trigonal PtSeS in #156 | r2SCAN+rVV10 | computed monolayer band gap 1.78 eV | computed minimum direct band gap of the monolayer 1.91 eV
monoclinic CrPSeS₃ in #12 | hybrid DFT (HSE06) | computed monolayer band gap 2.21 eV
monoclinic niobium tungsten sulfide Nb₂WS₆ in #12 | r2SCAN+rVV10 | computed monolayer band gap 0.00 eV
monoclinic CdC₄N₂H₄Cl₂ in #12 | hybrid DFT (HSE06) | computed monolayer band gap 3.39 eV